When a Zn atom (neighbours O at 1.90 and 2.03 Å; H at 1.57 and 1.91 Å; nearest metal Ga at 3.01 Å; 1.57 Å from the defect) at an O vacancy holding two H (charge 0; as two H on metals; the missing O was bonded to 1 In, 1 Ga and 1 Zn; nearest metals Ga at 1.7 Å, Zn at 1.8 Å, In at 2.7 Å, Zn at 2.8 Å and In at 3.5 Å) in low-density a-InGaZnO4 (ρ = 5.24 g/cm³) is calculated with r2SCAN (remark: such values missed their lab check; a learned potential made the glass; the sign means little, as η is near 1), the ⁶⁷Zn quadrupolar coupling constant C_Q is -32.2 MHz and the asymmetry parameter η of the electric field gradient tensor is 1.